Computed values

| compound | space group | theory | vibrational free energy (50 K) [meV/atom] | vibrational free energy (100 K) [meV/atom] | vibrational free energy (200 K) [meV/atom] | vibrational free energy (298 K) [meV/atom] | vibrational free energy (600 K) [meV/atom] | vibrational free energy (1000 K) [meV/atom] |
|---|---|---|---|---|---|---|---|---|
| NiYbSi2 | No. 63 | r2SCAN | 41 | 38 | 23 | -2 | -119 | -332 |